First-principles data

compound; space group; theory; computed bandgap [eV]
CsLiSc2S4; R-3m, No. 166; r2SCAN+rVV10; 1.86
PbSiSe3; P21/c, No. 14; DD-RSH-CAM with spin-orbit coupling; 2.23
Ca2CoFeO6; I4/m, No. 87; r2SCAN+U; 0.00
NaNbS3; R-3, No. 148; HSE06; 2.05
KAuTe2; P2/c; HSEsol; 0.57
Li4HgAs2Se8; P-4, No. 81; DD-r2SCANH with spin-orbit coupling; 2.46
Sr2BiFeO6; Fm-3m, No. 225; r2SCANh; 1.37
Li2LuYO4; Pc, No. 7; HSE06; 5.70
Fr2RbCoF6; Fm-3m, No. 225; r2SCAN+U; 2.49
BiOsSe; P21/c, No. 14; HSE06; 1.23
Pb5Hg2Br10; Amm2; HSE06; 2.46
Sr2MnCrO6; Cm, No. 8; r2SCAN+U; 0.26